Computed values

MoNb2HfN4 [No. 10] was studied in WC, where its average DOS within approximately ±0.2 eV of the Fermi level equals 0.270 states/eV per atom. Within PBEsol, VInHg2As4 [No. 82] (on the lattice of Cd2InVAs4) is found to have an average DOS within approximately ±0.2 eV of the Fermi level of 0.285 states/eV per atom. Within PBE+SOC, AlAg [No. 187] (-1% biaxial strain in the (0001) plane) is found to have an average DOS within approximately ±0.2 eV of the Fermi level of 0.231 states/eV per atom and a Fermi-surface average of vF of 9.983 10⁵ m/s. Within LDA, MoTiCN [No. 156] (-1% uniaxial strain along [1-100]) is found to have an average DOS within approximately ±0.2 eV of the Fermi level of 0.373 states/eV per atom. SiNbAlC [P-3m1] was studied in PBE, where its average DOS within approximately ±0.2 eV of the Fermi level equals 0.424 states/eV per atom. Within PBE, PtMnTe2 [No. 51] (-1% uniaxial strain along [100]) is found to have an average DOS within approximately ±0.2 eV of the Fermi level of 0.722 states/eV per atom, a spin polarization near the Fermi level of -14.98 % and a largest atomic spin magnetic moment of 2.957 Bohr magnetons. Within LDA, MnP-type tungsten phosphide [No. 62] is found to have an average DOS within approximately ±0.2 eV of the Fermi level of 0.391 states/eV per atom. Al2Nb [No. 225] was studied in RPBE, where its average DOS within approximately ±0.2 eV of the Fermi level equals 1.093 states/eV per atom.